First-principles data

When monoclinic Ce2AtBr5 (Pm) is calculated with r²SCAN+U, the occupied Br 4p band centre relative to the VBM is -2.46 eV.

We ran r²SCAN+rVV10 on As2Se2Cl (P-1) and found that its occupied Cl 3p band centre relative to the VBM is -3.13 eV.

We ran r²SCAN on La2H4S (R-3m) and found that its occupied S 3p band centre relative to the VBM is -2.19 eV.

When trigonal BiTeI (P3m1) is calculated with r²SCAN+rVV10, the occupied Te 5p band centre relative to the VBM is -1.89 eV, the electron occupation of the 5p subshell per iodine atom is 5.3 and the occupied I 5p band centre relative to the VBM is -2.03 eV.

We ran r²SCAN+rVV10 on BaAuCmSe3 (Cmcm) and found that its centre of the filled Cm 5f band with respect to the valence band maximum is -3.01 eV, its electron occupation of the 4p subshell per selenium atom is 4.8 and its occupied Se 4p band centre relative to the VBM is -2.53 eV.

We ran r²SCAN+rVV10 on monoclinic KSrSbS4 (P2_1/m) and found that its occupied S 3p band centre relative to the VBM is -1.56 eV.

We ran r²SCAN+rVV10 on triclinic InBrCl2 (P-1) and found that its occupied Cl 3p band centre relative to the VBM is -1.58 eV.

We ran r²SCAN+rVV10 on vacancy-ordered double perovskite Cs2SnCl6 (Fm-3m) and found that its occupied Cl 3p band centre relative to the VBM is -1.12 eV.